Mg substituting for Si at the (113) twin boundary in C54 TiSi2, solute density 1.4 per nm², axis labels chosen so that a < b < c | DFT-r2SCAN | nearest-neighbor Mg-Si distance (shortest): 2.77 Å | nearest-neighbor Mg-Ti distance (shortest): 2.88 Å | net Bader charge of the Mg solute atom: 1.57 e | increase in normal expansion over the pure, solute-free grain boundary: 0.06 Å